crystal, symmetry, system, method, remark, result
TiCo2Al3, "P4/mmm, #123", "neutral V_{Co} center, 24-atom supercell", DFT-PBEsol, -, mean density of states in a window of roughly ±0.4 eV centred on EF 0.643 states/eV per atom
Ga2Al6P6BiSb, Cm, -, SevenNet-l3i5 (machine-learned potential), -, ΔHf -0.37 eV atom⁻¹
Fr2VOF5, "I4mm, #107", -, PET-MAD-S 1.6 (machine-learned potential), -, GH 8.42 GPa; Young's modulus (Voigt–Reuss–Hill average) 22.88 GPa; elastic tensor component C11 40.32 GPa; elastic tensor component C12 20.12 GPa; elastic tensor component C13 21.59 GPa; elastic tensor component C33 34.59 GPa
LaY4, "R-3m, #166", "neutral V_{La} center, 35-atom supercell", HSE12s, -, mean density of states in a window of roughly ±0.4 eV centred on EF 1.443 states/eV per atom
Ag4AuSnBi2, "P-4m2, #115", -, DFT-r2SCAN, -, volume 21.7 Å^3/atom
WMoSe3Te, "P-6m2, #187", "neutral Te_{W} center, 48-atom supercell", DD-RSH-CAM, "doubtful: a hybrid seldom loses a moment, so this one has probably kept a false state from its start", calculated widest DOS gap near the Fermi level EF 0.272 eV; net spin magnetic moment per cell 0.000 Bohr magnetons; largest local spin magnetic moment μ_spin 0.007 Bohr magnetons
Bi2Sb2SeTe5, "Imm2, #44", -, DFT-r2SCAN, -, ΔHf -0.02 eV atom⁻¹
CdSn4Se5, "I4/m, #87", -, DFT-HSE06, doubtful: the cell's symmetry or starting geometry may have kept it from a lower structure, conduction-band effective mass 0.20 m_e
Pt4Pd3Sb, I4/mmm, "(100) surface, 7.9 Å film", DFT-PBEsol, -, work function φ 5.20 eV
PdF4 (palladium(IV) fluoride), -, "Co_{Pd} center in a sheet, 1 out of 4", DFT (LDA), doubtful, work function φ 9.27 eV
PdAu2Sn4, "C2/m, #12", "(010) surface plane, film thickness 10.4 Å", DFT-PBEsol, -, work function φ 4.50 eV
KEuPdO3, "C2/m, #12", -, PBEsol+SOC, -, largest local spin magnetic moment μ_spin 6.065 Bohr magnetons; maximum magnitude of the site-projected orbital moment 0.883 Bohr magnetons